amorphous SiO2 between TiN(001) electrodes with 1.7 more O per nm², Ti atom (bonded to 5 N at 2.02 to 2.14 Å and 1 H at 2.08 Å; bonded to the added H; in the electrode's outer plane) at H on O's site (2.0 Å into the amorphous SiO2 from the electrode's outer plane) in a stack by LAK ΔSCF on r2SCAN geometries (remark: atoms' shifts narrowly missed their lab check; one small model of the interface) => Ti 2p core-level shift relative to the same atom in the defect-free structure 0.07 eV
orthorhombic Hf0.5Zr0.5O2 between TiN(111) electrodes, Ti atom (bonded to 3 N at 2.04 to 2.13 Å, 1 O at 2.25 Å and 1 Si at 2.57 Å; bonded to the added Si; in the electrode's outer plane that the polarization points towards) at Si on Zr's site (2.1 Å into the orthorhombic Hf0.5Zr0.5O2 from the electrode's outer plane that the polarization points towards) in a stack by LAK ΔSCF on r2SCAN geometries (remark: atoms' shifts narrowly missed their lab check; one small model of the interface; includes a wider rearrangement of the stack; atoms move off their sites; the stack's own moments are left out) => Ti 2p core-level shift relative to the same atom in the defect-free structure -0.34 eV